First-principles data

crystal	case	theory	remark	result
freestanding (100)-oriented antipolar Pbca ZrO2 thin film with a thickness of 7 cation layers	indexed with a = 10.1 Å, b = 5.3 Å, c = 5.1 Å, no adsorbates	one-shot HSE06 on r²SCAN+rVV10 orbitals and geometries	this method missed its lab check; the k-mesh can miss a band edge	E_vac − E_VBM(bulk) on the side with the higher vacuum level 8.56 eV; ionisation energy from the bulk band edge (face with the lower vacuum level) 8.45 eV
a free-standing (010) film of 6 cation layers cut from polar orthorhombic (Pca21) Hf0.5Zr0.5O2	polar axis c, Hf and Zr in alternate planes, with 1 × (O replaced by 2 F) on each face per 27 Å² cell	r²SCAN+rVV10	the same calculation in HSE06 missed its lab check; the k-mesh can miss a band edge	average bulk-referenced IP of the two surfaces 8.91 eV